r²SCAN shifted to the HSE06 gap predicts that Li2Pb3US6 [C2/m] has a calculated offset of the absorption onset above the band gap of 0.08 eV, a threshold energy for direct absorption of 10 per micrometer of 3.61 eV, a direct optical absorption coefficient α at λ = 589 nm of 0.00 per μm and a theoretical maximum power conversion efficiency of a 0.5 μm thick solar cell from direct absorption of 9.3 %.
r²SCAN shifted to the HSE06 gap predicts that LiCuNb2O6 [R3] has a calculated offset of the absorption onset above the band gap of 0.02 eV, a threshold energy for direct absorption of 10 per micrometer of 2.61 eV, a direct optical absorption coefficient α at λ = 589 nm of 0.00 per μm and a theoretical maximum power conversion efficiency of a 0.5 μm thick solar cell from direct absorption of 13.7 %.
r²SCAN+rVV10 shifted to the HSE06 gap predicts that NaLiSnSe2 [C2/m] has a calculated offset of the absorption onset above the band gap of 0.12 eV, a threshold energy for direct absorption of 10 per micrometer of 2.71 eV, a direct optical absorption coefficient α at λ = 589 nm of 1.6 per μm and a theoretical maximum power conversion efficiency of a 0.5 μm thick solar cell from direct absorption of 22.0 %.
r²SCAN+rVV10 shifted to the HSE06 gap gives K2AuI [P21/m] a calculated offset of the absorption onset above the band gap of 0.29 eV, a threshold energy for direct absorption of 10 per micrometer of 1.96 eV and a theoretical maximum power conversion efficiency of a 0.5 μm thick solar cell from direct absorption of 21.9 %.
r²SCAN+rVV10 shifted to the HSE06 gap predicts that C24H26Cr [P-1] has a calculated offset of the absorption onset above the band gap of 0.03 eV, a threshold energy for direct absorption of 10 per micrometer of 2.72 eV, a direct optical absorption coefficient α at λ = 589 nm of 7.7 per μm and a theoretical maximum power conversion efficiency of a 0.5 μm thick solar cell from direct absorption of 11.0 %.
r²SCAN shifted to the HSE06 gap gives Ca4N2Te [Cmcm] a calculated offset of the absorption onset above the band gap of 0.15 eV, a threshold energy for direct absorption of 10 per micrometer of 2.26 eV, a direct optical absorption coefficient α at λ = 589 nm of 7.2 per μm and a theoretical maximum power conversion efficiency of a 0.5 μm thick solar cell from direct absorption of 25.7 %.
r²SCAN+U shifted to the HSE06 gap gives CaNi2RuO6 [R3] a calculated offset of the absorption onset above the band gap of 0.06 eV, a threshold energy for direct absorption of 10 per micrometer of 1.91 eV, a direct optical absorption coefficient α at λ = 589 nm of 31 per μm and a theoretical maximum power conversion efficiency of a 0.5 μm thick solar cell from direct absorption of 24.5 %.
r²SCAN shifted to the HSE06 gap predicts that PbRhTeO6 [P-31c] has a calculated offset of the absorption onset above the band gap of 0.01 eV, a threshold energy for direct absorption of 10 per micrometer of 1.52 eV, a direct optical absorption coefficient α at λ = 589 nm of 12 per μm and a theoretical maximum power conversion efficiency of a 0.5 μm thick solar cell from direct absorption of 32.8 %.
r²SCAN+rVV10 shifted to the HSE06 gap predicts that Sr3GeAs4 [Pnma] has a calculated offset of the absorption onset above the band gap of 0.04 eV, a threshold energy for direct absorption of 10 per micrometer of 1.49 eV, a direct optical absorption coefficient α at λ = 589 nm of 25 per μm and a theoretical maximum power conversion efficiency of a 0.5 μm thick solar cell from direct absorption of 31.8 %.
r²SCAN shifted to the HSE06 gap predicts that Sr3ReH7 [P63/mmc] has a calculated offset of the absorption onset above the band gap of 0.37 eV, a threshold energy for direct absorption of 10 per micrometer of 3.60 eV, a direct optical absorption coefficient α at λ = 589 nm of 1.1 per μm and a theoretical maximum power conversion efficiency of a 0.5 μm thick solar cell from direct absorption of 16.9 %.
r²SCAN+rVV10 shifted to the HSE06 gap gives Tl3CmS3 [P21/m] a calculated offset of the absorption onset above the band gap of 0.66 eV, a threshold energy for direct absorption of 10 per micrometer of 2.68 eV, a direct optical absorption coefficient α at λ = 589 nm of 0.085 per μm and a theoretical maximum power conversion efficiency of a 0.5 μm thick solar cell from direct absorption of 11.9 %.
r²SCAN shifted to the HSE06 gap predicts that Li2YScS4 [P2/m] has a calculated offset of the absorption onset above the band gap of 1.04 eV, a threshold energy for direct absorption of 10 per micrometer of 3.82 eV, a direct optical absorption coefficient α at λ = 589 nm of 0.00 per μm and a theoretical maximum power conversion efficiency of a 0.5 μm thick solar cell from direct absorption of 1.5 %.